- LuAgBr4 in P2/c: HSE calculated minimum direct band gap 4.32 eV
- BaCuF4 in Cmc2_1: r²SCAN calculated minimum direct band gap 1.28 eV
- BaCuScSe3 in C2/m: HSEsol calculated minimum direct band gap 1.27 eV, density 5.56 g/cc, energy relative to competing phases 126 meV/atom
- Cs2Mn3F12 in Cm: r2SCAN+U calculated minimum direct band gap 1.76 eV
- La2Hf4O11 in R-3c: r2SCANh calculated minimum direct band gap 4.45 eV, calculated band gap including spin-orbit coupling 4.36 eV, density 8.83 g/cc, energy relative to competing phases 68 meV/atom
- SrI2 in Pnma: HSE calculated minimum direct band gap 4.78 eV
- LuCuO2 in R-3m: HSE calculated minimum direct band gap 4.08 eV
- Tl2Ho4O9 in C2/m: r²SCAN (remark: 4f levels left out) calculated minimum direct band gap 1.93 eV
- SmAgTe2 in P-3m1: HSEsol (remark: 4f levels left out) calculated minimum direct band gap 1.39 eV
- FrFe2F7 in P4/mmm: r2SCAN+U calculated minimum direct band gap 3.95 eV
- TlSnI3 in Imma: HSE calculated minimum direct band gap 1.20 eV
- Na3SbSe4 in P-43m: HSE calculated minimum direct band gap 1.98 eV
- Ag2OsNbO6 in C2: r²SCAN calculated minimum direct band gap 1.12 eV
- NaBF4 in F-43m: GGA-PBE calculated minimum direct band gap 6.14 eV
- BaAl4S7 in Cm: r2SCANh calculated minimum direct band gap 3.63 eV, density 2.85 g/cc, energy relative to competing phases 16 meV/atom
- Pb2CdF6 in P-3m1: PBE0 calculated minimum direct band gap 6.29 eV, density 7.33 g/cc